At the HSE06 hybrid DFT level, Al on Ge's site next to a vacancy of O in α-quartz GeO2 (P3121) (charge 0, spin 1/2, about C1 symmetry, nucleus: O with 2 Ge at 1.73 to 1.77 Å, 1.77 Å from the atom with the most spin) shows a p-orbital spin population in the atom's PAW sphere of 0.058 electrons.
According to HSE06 hybrid DFT, a defect pair of an In-for-Hf substitution and a Sn-for-Hf substitution (In(Hf)–Sn(Hf)) in monoclinic hafnium oxide (charge 0, spin 1/2, about C1 symmetry, nucleus: O with 2 Hf at 2.01 to 2.04 Å and 1 In at 2.20 Å, 2.8 Å from the atom with the most spin) (remark: a lower, rearranged state exists) has a p-orbital spin population in the atom's PAW sphere of 0.021 electrons.
At the HSE06 hybrid DFT level, a Pb-for-Zr substitution (Pb(Zr)) in m-zirconia (charge -1, spin 1/2, about C1 symmetry, nucleus: O with 3 Zr at 2.10 to 2.22 Å and 1 Pb at 2.43 Å, 2.43 Å from the atom with the most spin) (remark: this charge is never the stable one) shows a p-orbital spin population in the atom's PAW sphere of 0.038 electrons.
At the HSE06 hybrid DFT level, Mg on Ti's site next to a vacancy of O in tetragonal SrTiO3 (I4/mcm) (charge +1, spin 1/2, on the O site with 4 Sr and 2 Ti at a mean 2.49 Å, about C1 symmetry, nucleus: O with 2 Ti at 1.95 to 2.23 Å and 3 Sr at 2.63 to 2.89 Å, with the most spin, mean of 2 alike) (remark: this charge is never the stable one; some of the distortion may be the host's own) shows a p-orbital spin population in the atom's PAW sphere of 0.406 electrons.
At the HSE06 hybrid DFT level, a defect pair of a Si-for-B substitution and a N monovacancy (Si(B)–V(N)) in h-boron nitride (at the measured lattice, charge -1, spin 1/2, about C2 symmetry, nucleus: N with 2 B at 1.42 to 1.43 Å and 1 Si at 1.86 Å, 1.86 Å from the atom with the most spin, mean of 2 alike) shows a p-orbital spin population in the atom's PAW sphere of 0.009 electrons.
At the HSE06 hybrid DFT level, a defect pair of an Al-for-La substitution and an Al-for-La substitution (Al(La)–Al(La)) in hexagonal lanthanum oxide (P-3m1) (charge +1, spin 1/2, about C1 symmetry, nucleus: O with 1 Al at 1.77 Å and 3 La at 2.53 to 2.66 Å, 3.04 Å from the atom with the most spin, mean of 2 alike) shows a p-orbital spin population in the atom's PAW sphere of 0.025 electrons.
At the HSE06 hybrid DFT level, Mg on Al's site next to Y on Al's site in alpha-Al2O3 (R-3c) (charge +1, spin 1, about C1 symmetry, nucleus: O with 3 Al at 1.89 to 1.95 Å, 1 O at 2.16 Å and 1 Mg at 2.41 Å, 2.76 Å from the atom with the most spin) shows a p-orbital spin population in the atom's PAW sphere of 0.517 electrons.
According to HSE06 hybrid DFT, a defect pair of a Ge-for-Y substitution and a Ge-for-Y substitution (Ge(Y)–Ge(Y)) in bixbyite yttrium oxide (charge +1, spin 1/2, on the Y site with 6 O at a mean 2.28 Å and the Y site with 6 O at a mean 2.28 Å, about C1 symmetry, nucleus: O with 3 Y at 2.17 to 2.23 Å, 2.59 Å from the atom with the most spin) (remark: this charge is never the stable one) has a p-orbital spin population in the atom's PAW sphere of 0.047 electrons.
At the HSE06 hybrid DFT level, a defect pair of an Al-for-In substitution and a N-for-O substitution (Al(In)–N(O)) in bixbyite indium oxide (charge 0, spin 1/2, on the In site with 6 O at a mean 2.18 Å, about C1 symmetry, nucleus: O with 4 In at 2.16 to 2.24 Å, 2.97 Å from the atom with the most spin) shows a p-orbital spin population in the atom's PAW sphere of 0.021 electrons.
At the HSE06 hybrid DFT level, a Pb-for-Ga substitution (Pb(Ga)) in β-gallium oxide (C2/m) (charge 0, spin 1/2, on the Ga site with 6 O at a mean 2.00 Å, about Cs symmetry, nucleus: O with 3 Ga at 1.86 to 2.07 Å and 1 Pb at 2.34 Å, 2.34 Å from the atom with the most spin, mean of 2 alike) (remark: this charge is never the stable one) shows a p-orbital spin population in the atom's PAW sphere of 0.056 electrons.
According to HSE06 hybrid DFT, a defect pair of a F-for-O substitution and a Mg monovacancy (F(O)–V(Mg)) in rock salt magnesium oxide (charge +2, spin 3/2, about C2v symmetry, nucleus: O with 6 Mg at 2.08 to 2.14 Å, 2.93 Å from the atom with the most spin, mean of 4 alike) (remark: HSE06, which gave the structure, may spread the hole too far) has a p-orbital spin population in the atom's PAW sphere of 0.028 electrons.
At the HSE06 hybrid DFT level, a defect pair of a P-for-Si substitution and a S-for-O substitution (P(Si)–S(O)) in low quartz (silica) (charge 0, spin 1/2, about C1 symmetry, nucleus: O with 2 Si at 1.61 Å, 4.81 Å from the atom with the most spin) (remark: this charge is never the stable one) shows a p-orbital spin population in the atom's PAW sphere of 0.007 electrons.
According to HSE06 hybrid DFT, a defect pair of a Mn-for-Ga substitution and a P-for-N substitution (Mn(Ga)–P(N)) in wurtzite gallium nitride (P63mc) (charge +2, spin 1, about C3v symmetry, nucleus: N with 1 Mn at 1.80 Å and 3 Ga at 2.02 to 2.04 Å, 1.8 Å from the atom with the most spin, mean of 3 alike) has a p-orbital spin population in the atom's PAW sphere of -0.076 electrons.
According to HSE06 hybrid DFT, a defect pair of a B-for-Si substitution and a N-for-O substitution (B(Si)–N(O)) in zircon-type hafnium silicate (charge +3, spin 1/2, about C1 symmetry, nucleus: O with 1 Si at 1.63 Å and 2 Hf at 2.10 to 2.39 Å, 2.81 Å from the atom with the most spin) has a p-orbital spin population in the atom's PAW sphere of 0.010 electrons.
At the HSE06 hybrid DFT level, a defect pair of a Ge-for-Al substitution and a Li-for-Al substitution (Ge(Al)–Li(Al)) in w-aluminum nitride (charge 0, spin 1/2, about Cs symmetry, nucleus: N with 4 Al at 1.89 to 1.90 Å, 2.88 Å from the atom with the most spin) shows a p-orbital spin population in the atom's PAW sphere of 0.032 electrons.
According to HSE06 hybrid DFT, a defect pair of an Al-for-Zr substitution and a N-for-O substitution (Al(Zr)–N(O)) in ordered Hf0.5Zr0.5O2 (Pc) (polar orthorhombic phase, Hf and Zr in alternate (001) planes, charge +3, spin 1/2, on the O site with 1 Hf and 2 Zr at a mean 2.11 Å, about C1 symmetry, nucleus: O with 1 N at 1.35 Å and 2 Hf at 2.22 to 2.30 Å, 1.35 Å from the atom with the most spin) has a p-orbital spin population in the atom's PAW sphere of 0.087 electrons.